- In2OSc6 (space group Fm-3m), substitutional Pb on the In site, 1 out of 8: r2SCAN+SOC average DOS within approximately ±0.4 eV of the Fermi level 1.051 states/eV per atom
- CdLi2O4Si (space group Pmn2_1), substitutional B on the Si site, 1 out of 4: r2SCAN meta-GGA a 6.454 Å, cell parameter along the b axis 5.288 Å, unit-cell edge length c 5.000 Å, average distance from the dopant site to its 4 nearest neighbors 1.485 Å, volume change per atom -2.436 %
- D022 Pt3V, substitutional Ir on the vanadium site, with 20% iridium: GAM average DOS within approximately ±0.4 eV of the Fermi level 1.003 states/eV per atom, spin polarization near the Fermi level 30.21 %, total magnetic moment per cell 2.879 μ_B, largest on-site spin moment 1.071 μ_B
- LaTiO3 (space group C2/m), (001) surface, 17.5 Å film: HSE06 hybrid DFT ionisation energy 2.70 eV
- AgAu8Pd2 (space group C2/m): PET-OMat-S (machine-learned potential) incompressibility 136 GPa
- Ca8Rh(111) slab (space group Fm-3m), 6.4 Å thick layer: HISS (remark: doubtful: it includes the strain energy of another functional's geometry) specific surface energy 0.38 J/m2
- ordered Ba0.5Sr0.5Te (space group R-3m), neutral Ba self-interstitial, 28 atoms per supercell: r2SCAN meta-GGA maximum host-atom displacement Δr_max 2.880 Å
- Co3Cu2 (space group Cm), neutral N interstitial, 30 atoms per supercell: DFT (PBEsol) average DOS within approximately ±0.4 eV of the Fermi level 1.018 states/eV per atom, spin polarization near the Fermi level -57.67 %, largest on-site spin moment 1.674 μ_B